Simulation summary

r2SCAN meta-GGA gives a C_N center in β-trisilicon tetranitride (N 2c site on the threefold axis, -1 charge state) a distance from C to Si (the 3 nearest Si) of 1.73 Å and a stretching force constant between C and Si (the 3 nearest Si) of 22.5 eV/Å².